At the r²SCAN level, substitutional P on the Ge site with added H near the GeO<sub>2</sub>/Ge(001) interface (d<sub>int</sub> = 3.6 Å (in Ge, from interface #1)) (remark: one site in one model; not checked against measurements) shows a binding energy (positive if bound) relative to interstitial H 6.3 Å into the Ge (Fermi level at the VBM of Ge) of 0.64 eV, a binding energy (positive if bound) relative to interstitial H 6.3 Å into the Ge (Fermi level at mid-gap of Ge) of 0.91 eV and a binding energy (positive if bound) relative to interstitial H 6.3 Å into the Ge (Fermi level at the CBM of Ge) of 0.98 eV.